When a Rh-on-Si substitution in beta-trisilicon tetranitride (charge -2, spin 3/2, about Cs symmetry, nucleus: Rh with 4 N at 2.00 to 2.07 Å, part of the defect and with the most spin) is calculated with hybrid DFT (HSE06) (remark: transition-metal guests' couplings missed their lab check; the orbital term is left out, and may be large), the ¹⁰³Rh isotropic hyperfine coupling constant A_iso is 39.0 MHz and the anisotropic ¹⁰³Rh hyperfine constant b (A∥ = a + 2b) is -4.32 MHz.